{"compound": "m-HfO₂", "system": "Si–In complex (Si_Hf–In_Hf), charge 0, spin 1/2, about C1 symmetry, nucleus: Hf with 7 O at 2.02 to 2.33 Å, 3.54 Å from the atom with the most spin", "method": "r2SCAN on HSE06 geometries", "remark": "a lower, rearranged state exists; the isotropic part lacks core polarization", "A_iso(¹⁷⁷Hf) [MHz]": -11.0, "axial part (A∥ − A_iso)/2 of the ¹⁷⁷Hf hyperfine tensor [MHz]": 0.65}